Compound & Symmetry & Case & Functional & Remark & Vacuum work function [eV] \\
\hline
Al$_2$CaGa(001) surface & Pnma & 5.6 Å thick film & DFT-r2SCAN & doubtful & 3.8 \\